Task: estimate the r2SCAN meta-GGA result for BaRhSiN (No. 129).
Answer: G-modulus 46.5 GPa, modulus of elasticity 122 GPa, Poisson ratio (ν) 0.31, density 6.36 g/cm³, bulk modulus −V(∂P/∂V) 107 GPa and universal elastic anisotropy index 0.38

Q: What does r2SCAN meta-GGA give for Sc₃CuGa₃ (No. 12)?
A: The G-modulus is 55.6 GPa, the modulus of elasticity is 139 GPa, the Poisson ratio (ν) is 0.25, the density is 5.25 g/cm³, the bulk modulus −V(∂P/∂V) is 90.9 GPa and the universal elastic anisotropy index is 0.10.

Q: What does r2SCAN meta-GGA give for HfTi₃Si₄ (No. 6)?
A: The G-modulus is 104 GPa, the modulus of elasticity is 254 GPa, the Poisson ratio (ν) is 0.23, the density is 5.88 g/cm³, the bulk modulus −V(∂P/∂V) is 155 GPa and the universal elastic anisotropy index is 0.35.

Task: estimate the r2SCAN meta-GGA result for Ni₃P₂ (No. 12).
Answer: G-modulus 69.7 GPa, modulus of elasticity 185 GPa, Poisson ratio (ν) 0.33, density 6.76 g/cm³, bulk modulus −V(∂P/∂V) 171 GPa and universal elastic anisotropy index 0.60

Q: What does r2SCAN meta-GGA give for YHfNi₂P₂ (No. 194)?
A: The G-modulus is 91.9 GPa, the modulus of elasticity is 232 GPa, the Poisson ratio (ν) is 0.26, the density is 7.93 g/cm³, the bulk modulus −V(∂P/∂V) is 157 GPa and the universal elastic anisotropy index is 0.10.

Task: estimate the r2SCAN meta-GGA result for Y₃NiZn₂Al₃ (No. 189).
Answer: G-modulus 51.2 GPa, modulus of elasticity 128 GPa, Poisson ratio (ν) 0.25, density 5.08 g/cm³, bulk modulus −V(∂P/∂V) 84.6 GPa and universal elastic anisotropy index 1.2

Task: estimate the r2SCAN meta-GGA result for ZrRhIn₅ (No. 123).
Answer: G-modulus 39.1 GPa, modulus of elasticity 103 GPa, Poisson ratio (ν) 0.32, density 8.42 g/cm³, bulk modulus −V(∂P/∂V) 93.8 GPa and universal elastic anisotropy index 0.12

Task: estimate the r2SCAN+rVV10 result for GeAs4Se8 (F-43m).
Answer: G-modulus 6.3 GPa, modulus of elasticity 18.1 GPa, Poisson ratio (ν) 0.42, density 5.05 g/cm³, bulk modulus −V(∂P/∂V) 40.1 GPa and universal elastic anisotropy index 2.8

Task: estimate the r2SCAN meta-GGA result for NbV4Mo (F-43m).
Answer: G-modulus 74.0 GPa, modulus of elasticity 199 GPa, Poisson ratio (ν) 0.34, density 7.43 g/cm³, bulk modulus −V(∂P/∂V) 213 GPa and universal elastic anisotropy index 0.00

Task: estimate the r2SCAN meta-GGA result for La₅Al₄ (No. 12).
Answer: G-modulus 23.1 GPa, modulus of elasticity 58.7 GPa, Poisson ratio (ν) 0.27, density 5.23 g/cm³, bulk modulus −V(∂P/∂V) 37.5 GPa and universal elastic anisotropy index 1.9

Q: What does r2SCAN meta-GGA give for GdRhIn₂ (No. 63)?
A: The G-modulus is 30.5 GPa, the modulus of elasticity is 82.6 GPa, the Poisson ratio (ν) is 0.35, the density is 9.30 g/cm³, the bulk modulus −V(∂P/∂V) is 93.4 GPa and the universal elastic anisotropy index is 2.5.

Task: estimate the r2SCAN meta-GGA result for Ti₂InSn (No. 123).
Answer: G-modulus 55.7 GPa, modulus of elasticity 139 GPa, Poisson ratio (ν) 0.25, density 7.08 g/cm³, bulk modulus −V(∂P/∂V) 92.0 GPa and universal elastic anisotropy index 0.66